formula; symmetry; case; theory; remark; result
zinc oxide; No. 123; -1.2% biaxial strain in the (001) plane; rVV10; -; "energy relative to the unstrained structure 6.564 meV/atom; average in-plane stress (tensile positive) -6.318 GPa"
BaSrZr2O6; No. 38; +1.5% biaxial strain in the (100) plane; rigid-ion Morse (force field); doubtful; "energy relative to the unstrained structure 8.340 meV/atom; average in-plane stress (tensile positive) 5.867 GPa"
CuAu-ordered Ga0.5Al0.5N; No. 115; -1.5% biaxial strain in the (110) plane; PBE+D3(BJ); -; "energy relative to the unstrained structure 4.219 meV/atom; average in-plane stress (tensile positive) -4.065 GPa"
orthorhombic tridymite (silica); No. 20; +1% uniaxial strain along [100], other dimensions held; non-SCC DFTB (tight binding); -; "energy relative to the unstrained structure 0.265 meV/atom; uniaxial stress (tension positive) 0.608 GPa"
Lu2TaNbO8; No. 3; -2.25% uniaxial strain along [100], other dimensions held; MACE-MPA-0+D3(BJ) (machine-learned potential); -; "energy relative to the unstrained structure 6.593 meV/atom; uniaxial stress (tension positive) -8.104 GPa"
W2MoN3; No. 187; +2% biaxial strain in the (0001) plane, other dimensions held; PET-MAD-S 1.6 (machine-learned potential); -; "energy relative to the unstrained structure 16.68 meV/atom; average in-plane stress (tensile positive) 12.64 GPa"
Mg2CdZnO4; P4/mmm; +3% biaxial strain in the (001) plane, other dimensions held; SevenNet-l3i5 (machine-learned potential); -; "energy relative to the unstrained structure 19.68 meV/atom; average in-plane stress (tensile positive) 8.721 GPa"
Ag2PbSnTe4; No. 82; +1.6% biaxial strain in the (001) plane; DFT (PBEsol); -; "energy relative to the unstrained structure 1.396 meV/atom; average in-plane stress (tensile positive) 0.387 GPa"
Sn8STe7; Pmmm; -3% biaxial strain in the (100) plane, other dimensions held; PET-OMAD-S (machine-learned potential); -; "energy relative to the unstrained structure 19.43 meV/atom; average in-plane stress (tensile positive) -3.603 GPa"
Hg5S3Se2; R3m; -1% biaxial strain in the (0001) plane; Stillinger-Weber (force field); -; "energy relative to the unstrained structure 1.692 meV/atom; average in-plane stress (tensile positive) -1.035 GPa"
perovskite barium zirconium sulfide; -; -1.5% biaxial strain in the (010) plane; DFT (PBE); -; "energy relative to the unstrained structure 4.880 meV/atom; average in-plane stress (tensile positive) -1.964 GPa"
lutetium; No. 194; -2.25% uniaxial strain along [0001], other dimensions held; PET-OMAD-S (machine-learned potential); -; "energy relative to the unstrained structure 4.298 meV/atom; uniaxial stress (tension positive) -2.294 GPa"
zinc-blende InSb; F-43m; +1.6% uniaxial strain along [111]; RPBE; -; "energy relative to the unstrained structure 1.661 meV/atom; uniaxial stress (tension positive) 0.915 GPa"
Al2InGa3Sb6; No. 157; +2.4% biaxial strain in the (0001) plane; MACE-MPA-0 (machine-learned potential); -; "energy relative to the unstrained structure 10.90 meV/atom; average in-plane stress (tensile positive) 2.275 GPa"
Nb3Mo3AgAl; No. 25; +2.4% uniaxial strain along [010], other dimensions held; PET-OMat-S (machine-learned potential); -; "energy relative to the unstrained structure 7.736 meV/atom; uniaxial stress (tension positive) 5.849 GPa"
Ba2F2ClI; P4mm; -0.5% uniaxial strain along [110]; DFT-LDA; -; "energy relative to the unstrained structure 0.120 meV/atom; uniaxial stress (tension positive) -0.311 GPa"
Au3Cu3Sn2; No. 38; +2.25% shear strain between [001] and [100]; PET-OMat-S (machine-learned potential); doubtful: it relaxed to a cell whose proportions differ from the given one's by over 8%; "energy relative to the unstrained structure 0.960 meV/atom; shear stress τ 0.781 GPa"
cadmoselite (cadmium selenide); -; +0.75% biaxial strain in the (0001) plane; Stillinger-Weber (force field); -; "energy relative to the unstrained structure 1.080 meV/atom; average in-plane stress (tensile positive) 0.829 GPa"
LiPN2; No. 122; -1% biaxial strain in the (001) plane; PET-MAD-S 1.6 (machine-learned potential); -; "energy relative to the unstrained structure 0.902 meV/atom; average in-plane stress (tensile positive) -1.576 GPa"
In3P2As; No. 44; +4.5% uniaxial strain along [100]; DFT (PBE); -; "energy relative to the unstrained structure 12.29 meV/atom; uniaxial stress (tension positive) 3.158 GPa"
ScPb2SbO6; Fm-3m; -1.5% biaxial strain in the (111) plane; SevenNet-l3i5 (machine-learned potential); doubtful: the cells may differ in a second way, such as a distortion that only some of them made, so their differences needn't come from the stated change; "energy relative to the unstrained structure 4.556 meV/atom; average in-plane stress (tensile positive) -4.041 GPa"
GdFe4Al8; No. 139; -1.6% biaxial strain in the (001) plane; MACE-MPA-0 (machine-learned potential); -; "energy relative to the unstrained structure 6.291 meV/atom; average in-plane stress (tensile positive) -4.422 GPa"
tetragonal barium titanate; No. 99; +2.4% uniaxial strain along [110]; rigid-ion Morse (force field); doubtful; "energy relative to the unstrained structure 5.032 meV/atom; uniaxial stress (tension positive) 5.160 GPa"
Cs2LaTa2O8; No. 123; +1.6% uniaxial strain along [100], other dimensions held; DFT (PBE); -; "energy relative to the unstrained structure 2.357 meV/atom; uniaxial stress (tension positive) 2.819 GPa"
InGaN2; Cm; +2.4% biaxial strain in the (010) plane, other dimensions held; PET-OMAD-S (machine-learned potential); -; "energy relative to the unstrained structure 16.43 meV/atom; average in-plane stress (tensile positive) 7.819 GPa"
MgNiZn; No. 74; -2.25% uniaxial strain along [100], other dimensions held; SevenNet-l3i5 (machine-learned potential); -; "energy relative to the unstrained structure 3.589 meV/atom; uniaxial stress (tension positive) -3.617 GPa"
bismuth sulfide; -; 2D slab, -1% biaxial strain in its plane; DFT (PBEsol); -; "energy relative to the unstrained structure 1.064 meV/atom; mean normal membrane stress (tension positive) -0.493 N/m"
InGa4AlP6; No. 146; -2% biaxial strain in the (0001) plane; DFT (PBEsol); -; "energy relative to the unstrained structure 10.16 meV/atom; average in-plane stress (tensile positive) -3.971 GPa"
KLaTi2O6; No. 25; +3.6% shear strain between [001] and [010]; PET-MAD-S 1.6 (machine-learned potential); -; "energy relative to the unstrained structure 4.914 meV/atom; shear stress τ 3.638 GPa"
In4P2AsSb; No. 115; +0.75% biaxial strain in the (001) plane; DFT (PBEsol); -; "energy relative to the unstrained structure 0.720 meV/atom; average in-plane stress (tensile positive) 0.552 GPa"
NaLaZn2Cd2P4; Pm; +3% uniaxial strain along [010]; DFT (PBEsol); -; "energy relative to the unstrained structure 5.909 meV/atom; uniaxial stress (tension positive) 3.107 GPa"
ordered Sn0.125Si0.875C; No. 160; +6.75% shear strain between [11-20] and [1-100]; PET-MAD-S 1.6 (machine-learned potential); -; "energy relative to the unstrained structure 27.05 meV/atom; shear stress τ 11.79 GPa"